{"compound": "Cs2SrMnBr6", "space_group": "Fm-3m", "method": "MS0", "net magnetic moment μ [μ_B/atom]": 0.50}
{"compound": "ScSb2Se4Br", "space_group": "C2/m", "method": "HSEsol", "theoretical VBM–CBM gap [eV]": 1.61}
{"compound": "alpha-SnS", "space_group": "Pnma", "system": "under biaxial strain of -2% in the (100) plane", "method": "HSEsol", "theoretical VBM–CBM gap [eV]": 1.00, "experimental value": "unstrained SnS (orthorhombic, Pnma): band gap 1.1 eV (approximate)"}
{"compound": "Au2HgSnS3Te", "space_group": "Cm", "method": "WC", "formation enthalpy [eV per atom]": -0.09}
{"compound": "CaLaPdZn", "space_group": "Amm2", "method": "MACE-MPA-0 (machine-learned potential)", "bulk modulus K [GPa]": 45}
{"compound": "Ti2Co3Al", "space_group": "P4/mmm", "method": "r²SCAN", "lowest zone-center optical phonon frequency (negative if imaginary) [1/cm]": 140.1}
{"compound": "RuAg", "space_group": "P4/mmm", "method": "GGA-PBEsol", "bulk modulus K [GPa]": 206}
{"compound": "LiCa4B3N6", "space_group": "Im-3m", "system": "keeping the LiSr4B3N6 lattice", "method": "DFT-LDA", "remark": "without LO-TO splitting", "maximum zone-center phonon frequency (no LO-TO splitting) [1/cm]": 1674}
{"compound": "BeZnSeTe", "space_group": "R3m", "method": "HSE", "formation enthalpy [eV per atom]": -0.70}
{"compound": "Cd2InPN4", "space_group": "Pmn21", "method": "MGGAC", "theoretical lowest direct bandgap [eV]": 0.736}
{"compound": "HfSe2", "space_group": "Fddd", "method": "r²SCAN", "average volume per atom [Å³/atom]": 26.1}
{"compound": "MoCu", "space_group": "P4/mmm", "method": "GGA-PBEsol", "bulk modulus K [GPa]": 222}
{"compound": "LiSbF6", "space_group": "Fm-3m", "method": "GGA-PBEsol", "theoretical lowest direct bandgap [eV]": 4.955}
{"compound": "BaCa3SbTe2Cl", "space_group": "Immm", "method": "r2SCAN+D4", "remark": "doubtful: it includes the strain energy of another functional's geometry", "formation enthalpy [eV per atom]": -1.85}
{"compound": "BSi2P", "space_group": "I-42d", "method": "HLE17", "direction-averaged hole mass mh (harmonic mean) [mₑ]": 0.323}
{"compound": "Y3Sc2InN6", "space_group": "C2/m", "system": "ε = +3.6% along [010], all other strain components zero", "method": "HSE", "theoretical lowest direct bandgap [eV]": 1.720}